Simulation summary

MACE-MPA-0 (machine-learned potential) run on ZnPb2S3 (space group I4/mmm) finished: lowest q = 0 optical phonon frequency ν_opt (minus sign if imaginary) = -135.8 cm^-1
rVV10 run on C6Al2Cl10N2S4 (space group P-1), at 2 GPa finished: lowest q = 0 optical phonon frequency ν_opt (minus sign if imaginary) = 36.36 cm^-1
EAM (force field) run on Pd4CoFe5 (space group Cmmm) finished: lowest q = 0 optical phonon frequency ν_opt (minus sign if imaginary) = 94.53 cm^-1
PET-OMAD-S (machine-learned potential) run on Cd4SSeTe2 (space group Cmmm) finished: lowest q = 0 optical phonon frequency ν_opt (minus sign if imaginary) = -51.13 cm^-1
MACE-MPA-0 (machine-learned potential) run on Fe8Co2Mn (space group C2/m) finished: lowest q = 0 optical phonon frequency ν_opt (minus sign if imaginary) = 127.9 cm^-1
r²SCAN+D3(BJ) run on C6H8N2O2 (space group P21/c), 2 GPa finished: lowest q = 0 optical phonon frequency ν_opt (minus sign if imaginary) = 65.20 cm^-1
SevenNet-l3i5 (machine-learned potential) run on SnInW6 (space group Pm-3) finished: lowest q = 0 optical phonon frequency ν_opt (minus sign if imaginary) = 87.10 cm^-1
PET-OMAD-S+D3(BJ) (machine-learned potential) run on C6H6BrN (space group P21/m), at 6 GPa finished: lowest q = 0 optical phonon frequency ν_opt (minus sign if imaginary) = 46.21 cm^-1
PET-OMat-S (machine-learned potential) run on Ga3Rh4Sc (space group Pmmm) finished: lowest q = 0 optical phonon frequency ν_opt (minus sign if imaginary) = 82.06 cm^-1
PET-OMat-S (machine-learned potential) run on Mn2La2CSi2 (space group C2/m) finished: lowest q = 0 optical phonon frequency ν_opt (minus sign if imaginary) = 90.61 cm^-1
MACE-MPA-0 (machine-learned potential) run on Ir10CuPd (space group P-6m2) finished: lowest q = 0 optical phonon frequency ν_opt (minus sign if imaginary) = 20.29 cm^-1
SevenNet-0 (machine-learned potential) run on Fe2PtB2 (space group P4/mbm) (remark: doubtful: it relaxed to a cell whose proportions differ from the given one's by over 8%) finished: lowest q = 0 optical phonon frequency ν_opt (minus sign if imaginary) = -68.44 cm^-1
DFT-PBEsol run on Ga5IrU (space group P4/mmm), uniaxial ε_[100] = +1.5%, ε⊥ = 0 finished: lowest q = 0 optical phonon frequency ν_opt (minus sign if imaginary) = 99.15 cm^-1
DFT-PBEsol run on Bi2YLa (space group P4/mmm) finished: lowest q = 0 optical phonon frequency ν_opt (minus sign if imaginary) = 45.89 cm^-1
DFT-PBEsol run on FeHfSr2O6 (space group Fm-3m) finished: lowest q = 0 optical phonon frequency ν_opt (minus sign if imaginary) = -58.10 cm^-1
HSE06+D3 run on HgF (space group I4/mmm) finished: lowest q = 0 optical phonon frequency ν_opt (minus sign if imaginary) = 35.52 cm^-1
SevenNet-0+D3(BJ) (machine-learned potential) run on AlAuSiO4 (space group I-4) finished: lowest q = 0 optical phonon frequency ν_opt (minus sign if imaginary) = -41.57 cm^-1
MACE-MPA-0 (machine-learned potential) run on W2Ru5Cu (space group Amm2) finished: lowest q = 0 optical phonon frequency ν_opt (minus sign if imaginary) = 77.84 cm^-1
EAM (force field) run on MoW4Ta2 (space group R-3m) finished: lowest q = 0 optical phonon frequency ν_opt (minus sign if imaginary) = 113.4 cm^-1
rVV10 run on C5H4N2O3S2 (space group P-1) finished: lowest q = 0 optical phonon frequency ν_opt (minus sign if imaginary) = 62.15 cm^-1
DFT-HSE06 run on AuGa4Sb (space group R-3m) finished: lowest q = 0 optical phonon frequency ν_opt (minus sign if imaginary) = 23.55 cm^-1
MACE-MPA-0 (machine-learned potential) run on AlZnBa2 (space group Imm2) finished: lowest q = 0 optical phonon frequency ν_opt (minus sign if imaginary) = 41.29 cm^-1
PET-OMat-S (machine-learned potential) run on MoMg6 (space group Fm-3m) finished: lowest q = 0 optical phonon frequency ν_opt (minus sign if imaginary) = -39.08 cm^-1
DFT-HSE06 run on GaMnPdHf (space group F-43m) finished: lowest q = 0 optical phonon frequency ν_opt (minus sign if imaginary) = 171.6 cm^-1